Computed values

lithium fluoride (LiF) [No. 225] by DFT (PBEsol) => a-axis length 4.008 Å, crystallographic density D<sub>x</sub> 2.676 g/cm3, mean nearest-neighbor separation 2.004 Å, average distance from Li to its 6 nearest neighbors 2.004 Å [observed: a = 4.02 Å (sodium chloride structure, 298 K), density 2.6 g/cm³ (rock-salt)]
MnP-type nickel monosilicide(001) surface [No. 62], 5.5 Å film by DFT (PBEsol) => mean density of states in a window of roughly ±0.2 eV centred on E<sub>F</sub> 0.579 states/eV per atom